Q: What does r2SCAN give for the (01-1) surface of Sc3Ni2 (space group P-1) (no spin)?
A: The work function is 3.06 eV.

Q: What does PBEsol give for the (201) surface plane of cobalt digermanide (CoGe2) (space group Cmce) (spin-restricted)?
A: The work function is 4.75 eV.

Task: estimate the r2SCAN+rVV10 result for the (210) surface plane of AuSb (space group Fm-3m).
Answer: work function 4.69 eV

Task: estimate the r2SCAN result for the (201) surface plane of C2Nb2V (space group C2/m).
Answer: work function 3.41 eV

Q: What does r2SCAN give for the (101) surface plane of CoHoSi (space group Pnma) (spin-restricted)?
A: The work function is 2.91 eV.

Task: estimate the r2SCAN result for the (010) surface plane of NTi2Zn (space group Cmcm).
Answer: work function 4.69 eV

Q: What does PBEsol give for the (100) surface of Cu5Zn8 (space group I-43m)?
A: The work function is 4.55 eV.

Q: What does r2SCAN give for the (131) surface plane of Hf2N3Y (space group C2/m)?
A: The work function is 1.72 eV.